First-principles data

SiO$_{2}$(101) (α-cristobalite, 4.9 single silanols/nm²), band of the torsion of OH bonded to Hf (one mode per cell) at the reacting site after the step Hf-O-H* + HfCl4 → Hf-O-HfCl3* + HCl (earlier: HfCl4 binds at O-H and loses Cl as HCl, then H2O replaces the grafted group's Cl with OH, releasing HCl (three times)), A$_{cell}$ = 1.6 nm² by GGA-PBEsol (remark: such values missed their lab check in r2SCAN+rVV10; the product may have lower forms; less sure, as it couples to atoms that were held) => harmonic wavenumber 342 cm-1
amorphous Ta2O5 with 4.7 OH per nm², band of the O-H stretch of OH bonded to two Ta (the lower in wavenumber of 2 such; one mode per cell), 1.3 nm² cell by r2SCAN+rVV10 (remark: such values missed their lab check in r2SCAN+rVV10; one small patch, and a learned potential made the glass) => harmonic wavenumber 3738 cm-1, anharmonic wavenumber (Morse estimate) 3551 cm-1, harmonic wavenumber with D in place of H 2719 cm-1
bixbyite In2O3 (Ia-3), C on O's site next to a vacancy of O, charge 0, C1 symmetry, local vibrational mode: the only one found about its light atoms by RPBE at r2SCAN's lattice (remark: its lab check passed, but had no case like this; the defect has a further local mode, which wasn't calculated) => harmonic wavenumber 744 cm-1
clean (100) face of silicon with p(2×2)-ordered buckled dimers, gain peak (mostly the rock of CH3 bonded to C; the lower in wavenumber of 2 such) in the infrared difference spectrum (after less before, reacting groups only, field normal to the surface, 20 cm-1 line width) of the step Hf(NEtMe)4 → Hf(NEtMe)3* + NEtMe*, A$_{cell}$ = 1.2 nm² by r2SCAN+rVV10 (remark: the product may have lower forms) => harmonic wavenumber 994 cm-1
monoclinic HfO$_{2}$ (P2$_{1}$/c), Y$_{\mathrm{Hf}}$-Si$_{\mathrm{Hf}}$ complex, charge -1, C1 symmetry, local vibrational mode: the highest of 3, mainly a stretch of O-Si by r²SCAN (remark: its lab check passed, but had no case like this; the structure may be metastable in r2SCAN) => harmonic wavenumber 929 cm-1, harmonic wavenumber (³⁰Si in place of ²⁸Si at the defect's Si) 918 cm-1, harmonic wavenumber (¹⁸O in place of ¹⁶O at an O 1.63 Å from the defect's Si) 894 cm-1
dimerized Ge(100) slab (2×1 reconstruction, one terminal H per dimer atom), band of the Hf-N stretch of N bonded to two C and Hf (mixed with the rock of CH3 bonded to C; the higher in wavenumber of 2 such; one mode per cell) at the reacting site after the step Ge-H* + Hf(NEtMe)4 → Ge-Hf(NEtMe)3* + HNEtMe, A$_{cell}$ = 1.3 nm² by GGA-PBEsol (remark: the product may have lower forms) => harmonic wavenumber 565 cm-1
α-Al$_{2}$O$_{3}$, H$_{\mathrm{i}}$-C$_{\mathrm{O}}$ complex, charge +3, C1 symmetry, local vibrational mode: the 3rd highest of 4, a bend or wag of H across its bond to C by RPBE at r2SCAN's lattice => harmonic wavenumber 1233 cm-1
4H-SiC (P6$_{3}$mc), H$_{\mathrm{i}}$-B$_{\mathrm{C}}$ complex, 4H polytype, charge 0, Cs symmetry, local vibrational mode: the highest of 2, mainly a stretch of B-H by RPBE at r2SCAN's lattice => harmonic wavenumber 2492 cm-1
(10-10) face of AlN whose topmost Al atoms each carry one NH$_{2}$ and whose topmost N atoms each carry one H, band of the N-H stretch of weakly hydrogen-bonded NH bonded to three Al (one mode per cell) at the reacting site before the step N-H* + MoO2Cl2 → N-MoO2Cl* + HCl, A$_{cell}$ = 0.9 nm² by r2SCAN+rVV10 => harmonic wavenumber 3297 cm-1, harmonic wavenumber with D in place of H 2407 cm-1
InGaZnO$_{4}$ (P2/m), N$_{\mathrm{i}}$, Ga and Zn ordered in rows, charge +3, C1 symmetry, local vibrational mode: the 2nd highest of 3 found about its light atoms, mainly a stretch of O-N by r²SCAN (remark: its lab check passed, but had no case like this; further local modes may be missing) => harmonic wavenumber 1205 cm-1, harmonic wavenumber (¹⁵N in place of ¹⁴N at the defect's N) 1179 cm-1, harmonic wavenumber (¹⁸O in place of ¹⁶O at an O 1.28 Å from the defect's N) 1183 cm-1
gaseous AsO2Br⁻, doublet, anion of: bromodioxoarsenic by ωB97X-D3(BJ) => harmonic wavenumber (mode 1 of 6 in ascending order) 162 cm-1, harmonic wavenumber (mode 2 of 6 in ascending order) 166 cm-1, harmonic wavenumber (mode 3 of 6 in ascending order) 262 cm-1, harmonic wavenumber (mode 4 of 6 in ascending order) 320 cm-1, harmonic wavenumber (mode 5 of 6 in ascending order) 894 cm-1, harmonic wavenumber (mode 6 of 6 in ascending order) 919 cm-1
beta-Si$_{3}$N$_{4}$ (P6$_{3}$/m), P$_{\mathrm{Si}}$-C$_{\mathrm{Si}}$ complex, charge -1, C1 symmetry, local vibrational mode: the 2nd highest of 5, mainly a stretch of N-C, in a phonon gap by r²SCAN (remark: its lab check passed, but had no case like this) => harmonic wavenumber 832 cm-1, harmonic wavenumber (¹³C in place of ¹²C at the defect's C) 829 cm-1, harmonic wavenumber (¹⁵N in place of ¹⁴N at an N 1.53 Å from the defect's C) 825 cm-1
C (Fd-3m), H$_{\mathrm{i}}$-C$_{\mathrm{i}}$ complex, charge +1, Cs symmetry, local vibrational mode: the highest of 6 found about its light atoms, mainly a stretch of C-H by RPBE at r2SCAN's lattice => harmonic wavenumber 3712 cm-1
InP, H$_{\mathrm{i}}$, charge +1, C3v symmetry, local vibrational mode: the 2nd highest of 4 found about its light atoms, a bend or wag of H across its bond to P, 2-fold degenerate by PBEsol at r2SCAN's lattice (remark: further local modes may be missing) => harmonic wavenumber (64-site cell, one k-point) 415 cm-1
zinc-blende AlAs (F-43m), O on As's site next to Si on Al's site, charge +1, C3v symmetry, local vibrational mode: the 2nd highest of 5, mostly of atoms other than the defect's O and Si by RPBE at r2SCAN's lattice (remark: may lie within the host's longitudinal optical band) => harmonic wavenumber (64-site cell, one k-point) 404 cm-1
gaseous TaO2, name: tantalum dioxide by ωB97X-D3(BJ) => harmonic wavenumber (mode 1 of 3 in ascending order) 338 cm-1, harmonic wavenumber (mode 2 of 3 in ascending order) 972 cm-1, harmonic wavenumber (mode 3 of 3 in ascending order) 1042 cm-1
clean Si0.5Ge0.5(001)-2×1, band of the rock of AsH2 bonded to Si (one mode per cell) at the reacting site after the step AsH3(g) → AsH2* + H* (at the two atoms of one dimer (bare Si and bare Si)), A$_{cell}$ = 2.5 nm² by rev-vdW-DF2 (remark: the product may have lower forms) => harmonic wavenumber 606 cm-1